DFT results

PET-OMat-S (machine-learned potential) gives tetragonal Al₂CIrNi₄Ru (No. 99) (superlattice with a 1 + 1 repeat) an elastic Debye temperature of 436.7 K.